Calculated properties

Calculations on the Ru_In defect in bixbyite indium oxide (space group Ia-3, No. 206) (S6-symmetric In site, charge +2, 3 unpaired electrons, no free-carrier scattering, 1e20 defects/cm³, 300 K, relaxation-time approximation) with HSE06 (partly with r2SCAN force constants) + T-matrix and Boltzmann transport (remark: the same calculation in r2SCAN missed its lab check on dopants that give free carriers; the defect's scattering is probably a little low; leaves out scattering by the defect's spin or reorientation; the change in the bonds probably reaches beyond the atoms calculated) yield a phonon frequency at 50% cumulative lattice thermal conductivity of 1.5 THz and a phonon mean free path Λ corresponding to a normalized cumulative thermal conductivity of 50% of 130 nm.
Calculations on the Sb_Zn defect in zinc selenide (charge +1, no free-carrier scattering, 1e20 defects/cm³, 300 K, relaxation-time approximation) with r2SCAN + T-matrix and Boltzmann transport (remark: this method missed its lab check on dopants that give free carriers; the defect's scattering is probably a little low) yield a phonon frequency at 50% cumulative lattice thermal conductivity of 1.9 THz and a phonon mean free path Λ corresponding to a normalized cumulative thermal conductivity of 50% of 58 nm.
Calculations on the Ni_i defect in tetragonal rutile tin dioxide (charge +2, 2 unpaired electrons, no free-carrier scattering, 1e20 defects/cm³, 300 K, relaxation-time approximation) with r2SCAN + T-matrix and Boltzmann transport (remark: this method missed its lab check on dopants that give free carriers; the defect's scattering is probably a little low; leaves out scattering by the defect's spin or reorientation) yield a phonon frequency at 50% cumulative lattice thermal conductivity of 2.4 THz and a phonon mean free path Λ corresponding to a normalized cumulative thermal conductivity of 50% of 91 nm.
With HSE06 (partly with r2SCAN force constants) + T-matrix and Boltzmann transport, we obtain for the Nb_Ge defect in germanium (neutral, 1 unpaired electron, Nb relaxed off the site, like an interstitial beside a vacancy, 1e20 defects/cm³, 300 K, relaxation-time approximation) (remark: the same calculation in r2SCAN missed its lab check; leaves out scattering by the defect's spin or reorientation; rough, as its electronic state depends on the k-points) a phonon frequency at 50% cumulative lattice thermal conductivity of 0.83 THz and a phonon mean free path Λ corresponding to a normalized cumulative thermal conductivity of 50% of 1600 nm.